Simulation summary

We ran PET-OMAD-S (machine-learned potential) on cubic Na₈SeO₃ in Pm3̄m, No. 221 (remark: doubtful: the cell and its end members may not have kept one structure) and found that its enthalpy of mixing ΔH_mix from the Fm3̄m end members Na₂O and Na₂Se is 91.64 meV atom⁻¹.